formula & space group & theory & result \\
\hline
TiSn$_3$Te$_3$S$_5$ & No. 6 & rVV10 & mean distance from S to its 3 nearest neighbours 2.597 Å; mean distance from Te to its 3 nearest neighbours 2.992 Å \\
Rb2Zn2OSeS & Cm & HSE06 & mean distance from S to its 3 nearest neighbours 2.439 Å; mean distance from Se to its 3 nearest neighbours 2.542 Å \\
AgInGa$_4$Te$_2$S$_2$Se$_4$ & No. 3 & HSE06 & mean distance from S to its 3 nearest neighbours 2.418 Å; mean distance from Te to its 3 nearest neighbours 2.702 Å \\
W$_2$Al$_2$S$_3$O$_5$ & No. 1 & PBEsol & mean distance from S to its 3 nearest neighbours 2.334 Å \\
In2SeS & P2/m & r2SCAN+D3(BJ) & mean distance from S to its 3 nearest neighbours 2.533 Å; mean distance from Se to its 3 nearest neighbours 2.635 Å \\
CsMgAuSeS & No. 12 & r2SCAN & mean distance from S to its 3 nearest neighbours 2.429 Å; mean distance from Se to its 3 nearest neighbours 2.556 Å \\
ZnInGaTe$_2$S$_2$ & No. 1 & HSE06 & mean distance from S to its 3 nearest neighbours 2.397 Å \\
Pb$_4$S$_3$O$_5$ & No. 1 & r2SCAN & mean distance from S to its 3 nearest neighbours 2.677 Å \\
ordered Ga$_2$Se$_{2.5}$S$_{0.5}$ & No. 8 & r2SCAN+D3(BJ) & mean distance from S to its 3 nearest neighbours 2.474 Å; mean distance from Se to its 3 nearest neighbours 2.494 Å \\
ordered InTe$_{0.25}$S$_{0.75}$ & No. 6 & PBEsol & mean distance from S to its 3 nearest neighbours 2.569 Å; mean distance from Te to its 3 nearest neighbours 2.859 Å \\
MgIn$_2$Se$_2$S$_2$ & No. 1 & r2SCAN & mean distance from S to its 3 nearest neighbours 2.477 Å \\